compound & symmetry & functional & result \\
\hline
Al$_3$As$_2$Sb & P3m1, no. 156 & PBEsol & hole eff. mass (directional harmonic avg.) 0.229 m₀ \\
LiLa4AgO8 & Cmmm & SevenNet-0+D3(BJ) (machine-learned potential) & V/N 13.8 A^3/atom \\